r²SCAN predicts that Ag diffusing interstitially in rhombohedral lanthanum aluminium oxide [R$\bar{3}$c] (path: the lowest for long-range travel, charge +1) (remark: rough, as the host's stress is far from linear; a rival form or path lies close; not checked against measurements) has a migration energy E$_m$ at ΔV/V$_0$ = -1.5% (hydrostatic) of 1.454 eV, a migration energy E$_m$ at ΔV/V$_0$ = +1.5% (hydrostatic) of 1.258 eV and a migration energy at +2% biaxial strain in the (001) plane of 1.284 eV.
GGA-PBEsol predicts that $\mathrm{Va_{Pt}}$-mediated $\mathrm{Ni_{Pt}}$ diffusion in face-centered cubic platinum (path: the lowest for long-range travel) (remark: a rival form or path lies close; a doubtful electronic state; this method missed its lab check) has a migration energy E$_m$ at ΔV/V$_0$ = -1.5% (hydrostatic) of 1.304 eV, a migration energy E$_m$ at ΔV/V$_0$ = +1.5% (hydrostatic) of 1.204 eV, a migration energy at -2% biaxial strain in the (111) plane for the most favorable orientation of 1.258 eV, a migration energy at +2% biaxial strain in the (111) plane for the most favorable orientation of 1.129 eV, an activation energy for migration in the most favorable orientation, uniaxially stressed along [100] to -1% strain of 1.220 eV and an activation energy for migration in the most favorable orientation, uniaxially stressed along [100] to +1% strain of 1.167 eV.
r²SCAN gives Ag diffusing interstitially in hafnon (hafnium(IV) silicate) (path: the lowest for long-range travel along one line, charge 0) (remark: a rival form or path lies close; the supercell may bias an open shell's anisotropy; not checked against measurements) a migration energy E$_m$ at ΔV/V$_0$ = -1.5% (hydrostatic) of 0.064 eV, a migration energy at +2% biaxial strain in the (001) plane of 0.146 eV and an activation energy for migration in the most favorable orientation, uniaxially stressed along [100] to -1% strain of 0.103 eV.
r²SCAN predicts that S migration by the vacancy mechanism in 4H-SiC [P63mc] (path: the lowest for long-range travel within one plane, on Si's site, paired with a vacancy of Si, charge +1) (remark: a rival form or path lies close; the supercell may bias an open shell's anisotropy; not checked against measurements) has a migration energy E$_m$ at ΔV/V$_0$ = -1.5% (hydrostatic) of 5.924 eV, a migration energy E$_m$ at ΔV/V$_0$ = +1.5% (hydrostatic) of 5.594 eV, a migration energy at +2% biaxial strain in the (001) plane of 5.247 eV, an activation energy for migration in the most favorable orientation, uniaxially stressed along [100] to -1% strain of 5.843 eV and an activation energy for migration in the most favorable orientation, uniaxially stressed along [100] to +1% strain of 5.647 eV.
r²SCAN predicts that V migration by the interstitial mechanism in zinc-blende GaAs [F-43m] (path: the lowest for long-range travel, charge +2) (remark: this method missed its lab check) has a migration energy E$_m$ at ΔV/V$_0$ = -1.5% (hydrostatic) of 1.507 eV, a migration energy E$_m$ at ΔV/V$_0$ = +1.5% (hydrostatic) of 1.366 eV, a migration energy at -2% biaxial strain in the (001) plane for the most favorable orientation of 1.517 eV, a migration energy at +2% biaxial strain in the (001) plane for the most favorable orientation of 1.307 eV, an activation energy for migration in the most favorable orientation, uniaxially stressed along [110] to -1% strain of 1.438 eV and an activation energy for migration in the most favorable orientation, uniaxially stressed along [110] to +1% strain of 1.392 eV.
r²SCAN predicts that $\mathrm{Va_{Ca}}$-mediated $\mathrm{In_{Ca}}$ diffusion in cubic calcium difluoride (path: the lowest for long-range travel, charge -1) (remark: a rival form or path lies close; not checked against measurements) has a migration energy E$_m$ at ΔV/V$_0$ = -1.5% (hydrostatic) of 2.627 eV, a migration energy E$_m$ at ΔV/V$_0$ = +1.5% (hydrostatic) of 2.326 eV, a migration energy at -2% biaxial strain in the (001) plane for the most favorable orientation of 2.609 eV, a migration energy at +2% biaxial strain in the (001) plane for the most favorable orientation of 2.117 eV, an activation energy for migration in the most favorable orientation, uniaxially stressed along [110] to -1% strain of 2.443 eV and an activation energy for migration in the most favorable orientation, uniaxially stressed along [110] to +1% strain of 2.407 eV.
r²SCAN predicts that Ag diffusing interstitially in sinoite (disilicon dinitride oxide) (path: the lowest for long-range travel along one line, charge 0) (remark: the supercell may bias an open shell's anisotropy; not checked against measurements) has a migration energy E$_m$ at ΔV/V$_0$ = -1.5% (hydrostatic) of 0.484 eV, a migration energy E$_m$ at ΔV/V$_0$ = +1.5% (hydrostatic) of 0.458 eV, a migration energy at -2% biaxial strain in the (001) plane of 0.590 eV, a migration energy at +2% biaxial strain in the (001) plane of 0.384 eV, a diffusion barrier under uniaxial [100] loading, strain -1% of 0.484 eV and a diffusion barrier under uniaxial [100] loading, strain +1% of 0.469 eV.
r²SCAN gives $\mathrm{Va_{Zn}}$-mediated $\mathrm{Mg_{Zn}}$ diffusion in zinc-blende ZnS (path: the lowest for long-range travel, charge -2) (remark: a rival form or path lies close; not checked against measurements) a migration energy E$_m$ at ΔV/V$_0$ = -1.5% (hydrostatic) of 1.295 eV, a migration energy E$_m$ at ΔV/V$_0$ = +1.5% (hydrostatic) of 1.339 eV, a migration energy at -2% biaxial strain in the (001) plane for the most favorable orientation of 1.140 eV, a migration energy at +2% biaxial strain in the (001) plane for the most favorable orientation of 1.235 eV, an activation energy for migration in the most favorable orientation, uniaxially stressed along [110] to -1% strain of 1.255 eV and an activation energy for migration in the most favorable orientation, uniaxially stressed along [110] to +1% strain of 1.303 eV.
r²SCAN predicts that As migration by the interstitial mechanism in α-quartz GeO2 [P3121] (path: the lowest for long-range travel, charge -1) (remark: a rival form or path lies close; not checked against measurements) has a migration energy E$_m$ at ΔV/V$_0$ = -1.5% (hydrostatic) of 1.545 eV, a migration energy E$_m$ at ΔV/V$_0$ = +1.5% (hydrostatic) of 1.478 eV, a migration energy at -2% biaxial strain in the (001) plane of 1.610 eV, a migration energy at +2% biaxial strain in the (001) plane of 1.409 eV, an activation energy for migration in the most favorable orientation, uniaxially stressed along [100] to -1% strain of 1.507 eV and an activation energy for migration in the most favorable orientation, uniaxially stressed along [100] to +1% strain of 1.468 eV.
r²SCAN predicts that Fe diffusing interstitially in zircon (ZrSiO$_4$) (path: the lowest for long-range travel along one line, charge +3) (remark: the supercell may bias an open shell's anisotropy; not checked against measurements) has a migration energy E$_m$ at ΔV/V$_0$ = -1.5% (hydrostatic) of 0.344 eV, a migration energy E$_m$ at ΔV/V$_0$ = +1.5% (hydrostatic) of 0.303 eV, a migration energy at -2% biaxial strain in the (001) plane of 0.421 eV, a migration energy at +2% biaxial strain in the (001) plane of 0.231 eV, an activation energy for migration in the most favorable orientation, uniaxially stressed along [100] to -1% strain of 0.397 eV and an activation energy for migration in the most favorable orientation, uniaxially stressed along [100] to +1% strain of 0.352 eV.
r²SCAN predicts that Hf migration by the interstitial mechanism in rutile SnO2 [P42/mnm] (path: the lowest for long-range travel along one line, charge +4) (remark: a rival form or path lies close; not checked against measurements) has a migration energy E$_m$ at ΔV/V$_0$ = -1.5% (hydrostatic) of 1.216 eV, a migration energy E$_m$ at ΔV/V$_0$ = +1.5% (hydrostatic) of 1.141 eV, a migration energy at -2% biaxial strain in the (001) plane of 1.446 eV, a migration energy at +2% biaxial strain in the (001) plane of 0.894 eV, an activation energy for migration in the most favorable orientation, uniaxially stressed along [100] to -1% strain of 1.326 eV and an activation energy for migration in the most favorable orientation, uniaxially stressed along [100] to +1% strain of 1.265 eV.
r²SCAN predicts that Ge diffusing interstitially in zinc-blende gallium monophosphide [F$\bar{4}$3m] (path: the lowest for long-range travel, charge +2) (remark: a rival form or path lies close; not checked against measurements) has a migration energy E$_m$ at ΔV/V$_0$ = -1.5% (hydrostatic) of 1.309 eV, a migration energy E$_m$ at ΔV/V$_0$ = +1.5% (hydrostatic) of 1.246 eV, a migration energy at -2% biaxial strain in the (001) plane for the most favorable orientation of 1.284 eV, an activation energy for migration in the most favorable orientation, uniaxially stressed along [110] to -1% strain of 1.238 eV and an activation energy for migration in the most favorable orientation, uniaxially stressed along [110] to +1% strain of 1.201 eV.
GGA-PBEsol gives Zn migration by the vacancy mechanism in Ta [Im-3m] (path: the lowest for long-range travel, on Ta's site, paired with a vacancy of Ta) (remark: a rival form or path lies close; this method missed its lab check) a migration energy E$_m$ at ΔV/V$_0$ = -1.5% (hydrostatic) of 0.837 eV, a migration energy E$_m$ at ΔV/V$_0$ = +1.5% (hydrostatic) of 0.822 eV, a migration energy at -2% biaxial strain in the (110) plane for the most favorable orientation of 0.777 eV, a migration energy at +2% biaxial strain in the (110) plane for the most favorable orientation of 0.728 eV, an activation energy for migration in the most favorable orientation, uniaxially stressed along [100] to -1% strain of 0.834 eV and an activation energy for migration in the most favorable orientation, uniaxially stressed along [100] to +1% strain of 0.838 eV.
r²SCAN gives K diffusing interstitially in zinc-blende boron monoarsenide (path: the lowest for long-range travel, charge +1) (remark: not checked against measurements) a migration energy E$_m$ at ΔV/V$_0$ = -1.5% (hydrostatic) of 1.293 eV, a migration energy E$_m$ at ΔV/V$_0$ = +1.5% (hydrostatic) of 1.267 eV, a migration energy at -2% biaxial strain in the (001) plane for the most favorable orientation of 1.177 eV, a migration energy at +2% biaxial strain in the (001) plane for the most favorable orientation of 1.202 eV, an activation energy for migration in the most favorable orientation, uniaxially stressed along [110] to -1% strain of 1.178 eV and an activation energy for migration in the most favorable orientation, uniaxially stressed along [110] to +1% strain of 1.141 eV.